Simulation summary

## FeIn31O48 (R-3)
DFT-r2SCAN results
volume: 13 Å^3/atom

## MoReIr2 (Cmcm, #63)
DFT-r2SCAN results
Fermi velocity (RMS average): 6.25 10⁵ m/s
a-axis plasma frequency: 5.10 eV
ωp (E ∥ b): 5.12 eV
c-axis plasma frequency: 6.69 eV

## Cd3ZnTe4 (I-42m, #121)
HSE06+D3 results
theoretical Eg (direct): 1.83 eV
theoretical E_gap with SO coupling: 1.52 eV
crystal density: 5.95 g cm⁻³
formation energy ΔEcp relative to the most competing phases: 2 meV atom⁻¹

## NaPb2NdTi4O12 (Pm, #6)
DFT-HSE06 results
remark: 4f levels left out
theoretical energy gap: 3.4 eV

## LiBaMgRuSi (P4/nmm)
DFT-r2SCAN results
B0: 41 GPa

## Rh6PdHg3Ga6 (P4/mmm, #123)
DFT-r2SCAN results
volume: 15 Å^3/atom

## Hf2AsTe (P6_3/mmc, #194)
DFT-r2SCAN results
volume: 22 Å^3/atom

## Ag2ScIn2TaS8 (P222_1, #17)
r2SCAN+rVV10 results
crystal density: 5.04 g cm⁻³
formation energy ΔEcp relative to the most competing phases: 15 meV atom⁻¹
cohesive energy of the solid: 4.44 eV atom⁻¹

## Pt2Be (P4/mmm, #123)
DFT-r2SCAN results
net spin moment: 0.0 Bohr magnetons per atom

## CaSnSeS (R3m, #160), (0001) face
r2SCAN+rVV10 results
remark: may be polar
E_surf: 1.7 J m-2

## Hg3(BF4)2F4 (P-1, #2), (-121) face
r2SCAN+rVV10 results
E_vac − E_VBM (semilocal DFT): 8.58 eV
semilocal EA: 6.20 eV

## brucite (Mg(OH)2), (0001) face
DFT-r2SCAN results
IP: 4.8 eV

## CuBF4 (I-4, #82)
DFT-r2SCAN results
formation enthalpy: -2.4 eV atom⁻¹

## Ba2O(O2) (Pbcn, #60)
DFT-r2SCAN results
theoretical energy gap: 4.0 eV

## K2WMo2O10 (P2_12_12_1, #19)
r2SCAN+U+rVV10 results
volume: 14 Å^3/atom

## GdGe39PSe8S31 (P1, #1)
DFT-r2SCAN results
remark: the magnetic order is undecided
net spin moment: 0.1 Bohr magnetons per atom

## Ga4AlN5 (P-4m2, #115)
r2SCAN+rVV10 results
net spin moment: 0.0 Bohr magnetons per atom

## CsNbTeO6 (Imma, #74)
DFT-PBEsol results
volume: 15 Å^3/atom

## Hf5Ru8In5 (C2/m, #12)
DFT-r2SCAN results
formation enthalpy: -0.5 eV atom⁻¹

## Ti2WO (P4/nmm, #129)
DFT-r2SCAN results
volume: 13 Å^3/atom

## Ga2AlSe2S2 (P-3m1, #164), (0001) face
HSE06, as a correction to r2SCAN+rVV10 results
HSE06 ionization potential: 7.85 eV
electron affinity (EA) from the HSE06 hybrid functional: 5.49 eV

## V4CoNi3Cu4 (Pm, #6)
DFT-r2SCAN results
crystal density: 8.31 g cm⁻³
formation energy ΔEcp relative to the most competing phases: 50 meV atom⁻¹
cohesive energy of the solid: 4.49 eV atom⁻¹
density of states at the Fermi level: 0.69 per eV per atom

## Y16MnGa15O48 (Pm, #6)
r2SCANh results
formation enthalpy: -3.0 eV atom⁻¹

## CuCrO4 (P-1, #2)
r2SCAN+U+rVV10 results
remark: the magnetic order is undecided
net spin moment: 0.2 Bohr magnetons per atom